- AlGaN2 [P3m1], -1.2% uniaxial strain along [0001]: GGA-PBEsol average volume per atom 11 Å³ per atom
- SrTaNiAs2 [I-4m2]: HISS calculated energy gap 0.0 eV
- BaGe7P12 [R-3]: MACE-MPA-0 (machine-learned potential) Voigt–Reuss–Hill shear modulus 24.98 GPa, VRH Young's modulus 63.96 GPa, elastic stiffness coefficient c11 91.56 GPa, elastic stiffness coefficient c12 33.91 GPa, elastic stiffness coefficient c13 25.87 GPa, elastic stiffness coefficient c33 83.32 GPa
- CrF3 [Pm-3m]: r2SCAN-L average volume per atom 9 Å³ per atom
- K2Pd2CoS4 [Fmmm], nonmagnetic calculation: r²SCAN average DOS within approximately ±0.4 eV of the Fermi level 0.534 states/eV per atom
- Pd3NiZn2 [P4/mmm]: PBEsol+SOC average DOS within approximately ±0.2 eV of the Fermi level 0.709 states/eV per atom, maximum spin magnetic moment on a single atom 0.481 μB, largest single-atom μ_orb (magnitude) 0.078 μB
- RuTeSe [P2/m]: r²SCAN formation energy per atom -0.4 eV/atom
- ScGaInBN4 [Pm]: r²SCAN (remark: doubtful) harmonic average of the effective mass of holes over crystal directions 0.740 m_0